DFT results

At the rev-vdW-DF2//r2SCAN+rVV10 level, F-substituted α-quartz SiO2(0001) (1.4 O nm⁻² removed from the clean siloxane surface, 2 F added per O removed) (simulation cell with a 1.44 nm² cross-section parallel to the surface) shows a shift of the vacuum level from the unmodified surface (against the potential deep in the slab) of 0.13 eV.
At the LAK on r2SCAN geometries level, an In atom (bonded to 6 O at 2.12 to 2.34 Å) (the higher in coupling of 2 such) in indium zinc oxide (amorphous, 1 In per 1 Zn) (sample 4, generated by quenching, no defect introduced) (remark: such values missed their lab check, which had only other elements; a learned potential made the glass; the sign means little, as η is near 1) shows a quadrupole coupling C_Q of ¹¹⁵In of 196 MHz.
According to HSE06 ΔSCF on r2SCAN geometries, a Zn atom (neighbours O at 1.89, 1.91, 1.99 and 2.14 Å; nearest metal Zn at 2.83 Å; 2.48 Å from the defect) at an O vacancy (charge +2; the missing O was bonded to 1 In and 2 Zn; nearest metals In at 2.2 Å, Zn at 2.4 Å, Zn at 2.5 Å, Ga at 2.7 Å and Ga at 2.8 Å) in InGaZnO4 in the amorphous phase (remark: not checked against measurements; a learned potential made the glass; without the cell's charged background, about 0.2 eV higher per unit of positive charge) has a core-level Zn 2p binding-energy shift (relative to its element's mean in the defect-free film) of 0.32 eV.
According to r2SCAN+rVV10, a free-standing (110) slab of monoclinic (P21/c) HfO2 with 5 cation layers (clean surface) (remark: not checked against measurements) has a mean bond length of O bound to 2 cations (at the face with the lower vacuum level) of 1.98 Å, a mean Bader charge of O bound to 2 cations (at the face with the lower vacuum level) of -1.24 e, a mean bond length of O bound to 3 cations (at the face with the lower vacuum level) of 2.10 Å and a mean Bader charge of O bound to 3 cations (at the face with the lower vacuum level) of -1.31 e.
According to PBEsol ΔSCF on r2SCAN+rVV10 geometries, a C atom (bonded to H and 2 C, and to Mo of the surface; C-C 1.43 to 1.45 Å, C-surface Mo 2.55 Å; one of 3 alike) of intact adsorbed benzene on bare Mo(110) slab (surface coverage 0.89 nm⁻²) (remark: not checked against measurements) has a core-level C 1s binding-energy shift (relative to C bonded to H and 2 C in gaseous C6H6, after adding the adsorbate-free surface's work function) of -1.04 eV.
According to harmonic transition-state theory on rev-vdW-DF2, the H2* → 2 H* step over Rh(111) with ethylcyclopentadienyl (EtCp) preadsorbed at 2.5 ligands/nm² (1.57 nm² of surface per periodic cell) (remark: this method missed its lab check on clean surfaces' barriers; an adsorbed state may be short-lived; it may split as it lands) has a log10 of the forward rate constant in s⁻¹ (200 °C) of 11.3, a log10 of the forward rate constant in s⁻¹ (300 °C) of 11.2 and a log10 of the forward rate constant in s⁻¹ (400 °C) of 11.1.
At the r2SCAN on r2SCAN+rVV10 geometries level, an F atom (bonded to C; F-C 1.35 Å; one of 3 alike) of intact adsorbed hexafluoroacetylacetone (enol) on bare Ru(0001) slab (surface coverage 0.99 nm⁻²) shows a Bader charge of F (ground state) of -0.68 e, a Bader charge of F (with the core hole, counting its charge) of 0.04 e, an adsorbate's gain of Bader electrons with the core hole (which overstates the charge transfer) of 0.50 and a range of the initial-state F 1s shifts over the like atoms (highest less lowest) of 0.21 eV.
According to HSE06 on r2SCAN geometries, an In atom (bonded to 6 O; 2.75 Å from the defect) at interstitial H (charge +1; as a hydroxyl; nearest metals Ga at 2.4 Å, Ga at 2.6 Å, In at 2.7 Å, Ga at 2.9 Å and Ga at 3.6 Å) in indium gallium oxide (amorphous, 1 In per 5 Ga) (remark: such values missed their lab check, which had only other elements; a learned potential made the glass; the sign means little, as η is near 1) has a quadrupole coupling C_Q of ¹¹⁵In of -221 MHz.
At the HSE06 (partly with r2SCAN force constants) + T-matrix and Boltzmann transport level, a La-for-C substitution in 3C-SiC (charge state +3, off-center La, free-carrier scattering neglected, defect concentration 1×10²⁰ cm⁻³) (remark: the same calculation in r2SCAN missed its lab check on dopants that give free carriers; the defect's scattering is probably a little low; may not be converged in the phonon mesh; from a small supercell, whose images affect the defect strongly) shows a lattice thermal conductivity at 300 K (free paths limited by boundaries to 20 nm) of 24.9 W/(m K), a lattice thermal conductivity at 300 K (free paths limited by boundaries to 100 nm) of 45.3 W/(m K) and a lattice thermal conductivity at 300 K (free paths limited by boundaries to 1000 nm) of 63.2 W/(m K).
According to ωB97M-V//ωB97X-D3(BJ), the gas-phase ion-pair formation e⁻ + GeCl3(NHMe) → GeCl3⁻ + NHMe⁺ (rearranged) + e⁻ (remark: not checked against measurements) has a thermochemical threshold energy at 0 K of 5.36 eV.
According to ωB97M-V/C-PCM//B3LYP-D4, HF-assisted hydrolysis of the Si–F bond in Si(OSiH3)(OH)2–F (a cluster model of fluorinated SiO2) in aqueous solution (plus 3 explicit H2O, etchant conc. 1 M, proceeding associatively) (remark: this method missed its lab check) has a Gibbs energy barrier at 25 °C (largest rise from the reactants or any minimum reached first) of 87.3 kJ/mol and a log10 of the Eyring rate per bond in s⁻¹ (25 °C, 1 mol/L of etchant) of -2.5.
According to scalar-relativistic PBE0, an isolated pair of neutral Ar and Ni atoms (lowest electronic state found, head-on collision, by centre-of-mass energy) (remark: not checked against measurements) has a distance of closest approach (at 1000 eV) of 0.4943 Å and a distance of closest approach (at 3000 eV) of 0.3298 Å.
At the B2GP-PLYP-D3(BJ)//ωB97X-D3(BJ) level, the gas-phase ion-pair formation e⁻ + ZrEtCl2 → ZrEtCl⁺ + Cl⁻ + e⁻ (remark: not checked against measurements) shows a thermochemical threshold energy at 0 K of 8.20 eV.
At the DFT (PBEsol) level, MgZn2-type HfAl2 (geometry optimized at the r²SCAN level) shows a product ρλ of resistivity and mean free path (constant mean free path, along a) of 36.0 ×10⁻¹⁶ Ω m², a product ρλ of resistivity and mean free path (constant mean free path, along c) of 39.4 ×10⁻¹⁶ Ω m² and a product ρλ of resistivity and mean free path (constant mean free path, from the conductivity's mean over directions) of 37.0 ×10⁻¹⁶ Ω m².
At the B2GP-PLYP-D3(BJ)//ωB97X-D3(BJ) level, the gas-phase dissociative ionization e⁻ + SiMe3(nBu) → SiMe2(nBu)⁺ + CH3 + 2 e⁻ (remark: not checked against measurements) shows a thermochemical threshold energy at 0 K of 9.60 eV.
At the r2SCAN+rVV10 level, a trimethylgallium molecule adsorbed on the bare (100) surface of MgO (molecular adsorption, coverage 0.71 nm⁻²) shows a net Bader charge on the adsorbate of -0.19 e and a vacuum level shift on adsorption of 0.36 eV.
At the HSE06-D3(BJ)//r2SCAN+rVV10 level, the reaction GeCl4(g) → GeCl3* + Cl* (dissociative adsorption) at two bonded surface atoms (bare Si and bare Si) on otherwise H-terminated Si(110) (cell cross-section 1.25 nm² parallel to the surface) (remark: not checked against measurements) shows an adsorption energy before reaction (negative if bound) of -0.55 eV and a reaction energy (from the separated reactants to the product) of -3.16 eV.
At the DFT (PBEsol) level, a B interstitial defect in cubic diamond (C) (in the most stable geometry along its diffusion pathway) (remark: a rival form or path lies close; the same calculation in r2SCAN missed its lab check) shows a relaxation volume (charge +1, Fermi level at the valence band top) of 11.1 Å³ and a relaxation volume (charge +1, Fermi level at the conduction band bottom) of 11.9 Å³.
According to r2SCAN + Boltzmann transport with a constant relaxation time, orthorhombic LaRh3Si2 (space group Imma) (geometry optimized at the r²SCAN level, axis convention c < a < b) (remark: this method missed its lab check on Hall coefficients for a constant mean free path; so anisotropic that a polycrystal's value can lie far from the mean) has an ordinary weak-field Hall coefficient at 295 K (negative if electron-like) (field along a) of 7.10 ×10⁻¹⁰ m³/C, an ordinary weak-field Hall coefficient at 295 K (negative if electron-like) (field along b) of 23.4 ×10⁻¹⁰ m³/C, an ordinary weak-field Hall coefficient at 295 K (negative if electron-like) (field along c) of 23.3 ×10⁻¹⁰ m³/C and an ordinary weak-field Hall coefficient at 295 K (negative if electron-like) (averaged over directions) of 17.9 ×10⁻¹⁰ m³/C.
According to rev-vdW-DF2//r2SCAN+rVV10, the etch step *IrO + *O → IrO2(g) (the Ir is an adatom, and takes O from the terrace) on Ir(111) with a terrace O coverage of 3.9 nm⁻² (simulation cell with a 1.02 nm² cross-section parallel to the surface) (remark: not checked against measurements; a higher saddle may lie on the way) has an activation barrier of 0.73 eV and a reverse barrier (from the adsorbed products) of 0.46 eV.
At the r2SCAN+rVV10 level, the reaction Mg-O + HF → Mg-F + H-O of one molecule with one Mg-O bond in MgSiO3 glass (at one 2.02 Å bond picked for a low product, with the attacked Mg bonded to 5 O, and the leaving O to 1 Si and 2 Mg at angles of 91° and 137° to the bond) (remark: this method missed its lab check on reaction energies; a learned potential made the glass; other bonds change too; the search is unsure in glasses with a metal; counted from a lower form of the glass) shows a reaction energy (from the free gas and the empty glass, negative if favourable) of -1.77 eV.
At the RPBE//rev-vdW-DF2 level, Ni(acac)2 adsorbed on Al/Ni-terminated NiAl(110) precovered with 12.2 Al per nm² (1.64 nm² cell, acac: acetylacetonate) (remark: the same calculation in rev-vdW-DF2 missed its lab check on clean surfaces; an adsorbed state may be short-lived; it binds differently on the clean surface) shows a change in adsorption energy from the clean surface (positive if weaker) of -0.08 eV.
At the PBE0-D3(BJ) level, the gas-phase reaction Ga(CH2tBu)Cl2 → GaCl2 + CH2tBu (remark: not checked against measurements) shows a bond dissociation enthalpy at 298 K of 296.6 kJ/mol and a reaction entropy at 298 K and 1 bar of 196 J/(mol K).
According to HSE06 hybrid DFT, V_O near the interface of orthorhombic Hf0.5Zr0.5O2 with its (100) face on amorphous SiO2 (5.0 Å into the amorphous SiO2 from interface 1, total charge 0, reaction: Si-Si + H2O → Si-OH + H-Si) (remark: one path at one site in one model; may include a change elsewhere in the stack; the products have a lower arrangement; the start differs between HSE06 and r2SCAN; not checked against measurements) has a reaction energy (final less initial state) of -1.00 eV.
According to ωB97X-D3(BJ), gaseous In(O2CH)3 (name: tris(formato)indium) has a In-O distance (center to ligand) of 2.197 Å, a smallest O-In-O angle of 60 degrees and a largest O-In-O angle of 151 degrees.
According to scalar-relativistic r2SCAN, an isolated neutral H–Kr atom pair (krypton projectile, hydrogen target at rest, energies in the laboratory system, classical scattering by the repulsive branch of the lowest state identified) (remark: not checked against measurements) has a nuclear stopping cross section (at 8413 eV) of 201 eV Å², a nuclear stopping cross section (at 25240 eV) of 257 eV Å², a nuclear stopping cross section (at 84133 eV) of 289 eV Å² and a nuclear stopping cross section (at 252399 eV) of 275 eV Å².
According to scalar-relativistic MP2, an isolated pair of neutral O and Ag atoms (lowest electronic state found, head-on collision, by centre-of-mass energy) (remark: not checked against measurements) has a distance of closest approach (at 1000 eV) of 0.4554 Å and a distance of closest approach (at 3000 eV) of 0.2952 Å.
According to HSE06 (relaxed in HSE06), vacant O site in amorphous Ga2O3 (sample #2 (180 atoms), Fermi level at the CBM, relative to ½O2) (remark: a learned potential made the glass; not checked against measurements) has a lowest formation energy plus long-range migration barrier (charge +2) of 5.23 eV.
According to r2SCAN+rVV10, Sn adatom on free-standing monolayer 2H-WSe2 (remark: not checked against measurements) has a formation energy when neutral (from α-Sn) of 2.48 eV.
According to HSE06 ΔSCF on r2SCAN geometries, an In atom (neighbours O at 2.07, 2.09, 2.21 and 2.37 Å; H at 1.78 Å; nearest metal Zn at 3.15 Å; 1.78 Å from the defect) at an O vacancy holding two H (charge 0; as two H on metals; the missing O was bonded to 3 In and 1 Zn; nearest metals In at 2.1 Å, In at 2.2 Å, Zn at 2.3 Å, In at 3.1 Å and In at 3.2 Å) in amorphous In-Ga-Zn oxide (In:Ga:Zn = 10:1:1) (remark: not checked against measurements; a learned potential made the glass) has a core-level In 3d binding-energy shift (relative to its element's mean in the defect-free film) of -0.17 eV.
According to transition-state theory with Eckart tunneling on PW6B95-D3(BJ)//ωB97X-D3(BJ), the gas-phase reaction Mo(CO)5 + B(OH)(OSiH3)2 → MoH(OB(OSiH3)2)(CO)5 (second reactant: a molecular model of boron's hydroxyl; surface modeled: silica) (remark: not checked against measurements) has a log10 of the rate constant in cm³ molecule⁻¹ s⁻¹ (100 °C, high-pressure limit) of -27.3, a log10 of the rate constant in cm³ molecule⁻¹ s⁻¹ (200 °C, high-pressure limit) of -24.8, a log10 of the rate constant in cm³ molecule⁻¹ s⁻¹ (300 °C, high-pressure limit) of -23.2 and a log10 of the rate constant in cm³ molecule⁻¹ s⁻¹ (400 °C, high-pressure limit) of -22.0.
According to transition-state theory on r2SCAN+rVV10, tricarbonyl(cycloheptatriene)molybdenum adsorbed on a full inhibitor layer of acetylacetone (enol) (bound by Hacac → C5H7O2* + ½ H2; 2.7 per nm²) on W(110) (clean surface) (1.48 nm² surface unit cell, gas-phase pressure of 10 Pa) (remark: not checked against measurements; with estimated vibrations) has a log10 of the equilibrium fractional coverage by the intact molecule, ignoring reactions (250 °C) of -8.5.